r²SCAN+SOC run on HfMoN2 (#62), (010) surface plane, thickness t = 4.5 Å finished: workfunction = 3.90 eV
HSE06 hybrid DFT run on TaPt2Si3 (#26), (010) surface plane, thickness t = 9.3 Å finished: workfunction = 4.15 eV